Calculated properties

PBEsol run on In2Al3GaN6 [Pm] finished: volume = 12.1 Å³/atom